Calculated properties

ThRu2 [Fd-3m] / r²SCAN / Im ε_inter at ħω = 3 eV: 22 / Im ε_inter at ħω = 5 eV: 12